| crystal | system | functional | remark | built-in voltage V<sub>bi</sub> (top minus bottom electron barrier, D = 0) [V] |
|---|---|---|---|---|
| orthorhombic (Pca2_1) Hf<sub>0.5</sub>Zr<sub>0.5</sub>O<sub>2</sub>(001) ferroelectric capacitor with Ti-terminated TiN(111) electrodes at zero bias | 8 cation planes thick, ordered alloy, rock-salt TiN strained to fit the film, abrupt single-domain model, polarization counted from cubic fluorite, with W in place of the metal of the electrode's first plane at its top interface | LDA on r2SCAN+rVV10 geometries | not checked against measurements; such voltages were far off in lab checks, mostly with the wrong sign | 0.69 |
| W/o-Hf<sub>0.5</sub>Zr<sub>0.5</sub>O<sub>2</sub>/W stack in short circuit ((001)-oriented Pca2_1 film, (110)-oriented metal) | 8 cation monolayers, ordered alloy, bcc W epitaxially strained to the film, abrupt interfaces, single domain, cubic fluorite reference for P, N added at the top interface (added atoms per outermost cation = 1/2) | RPBE on r2SCAN+rVV10 geometries | not checked against measurements; such voltages were far off in lab checks, mostly with the wrong sign | 0.04 |